Computed values

TaCo2Al (space group Fm-3m), Sn substituting for Ta, 1 in 8
functional: r²SCAN
substitution energy: 1.7 eV